Formula, System, Functional, Remark, Binding energy (positive if bound) relative to 2 separate atoms of interstitial H 1.8 Å into the amorphous Si3N4 (Fermi level at mid-gap of GaN) [eV], Binding energy (positive if bound) relative to 2 separate atoms of interstitial H 1.8 Å into the amorphous Si3N4 (Fermi level at the CBM of GaN) [eV]
V_N–2H complex near the interface of Si3N4 on the polar GaN faces, "Ga-face (0001) GaN/a-Si3N4 interface 1, 1.5 Å into the Si3N4", r²SCAN, one site in one model; the defect moves or rebonds away from this site; not checked against measurements, -2.09, -0.73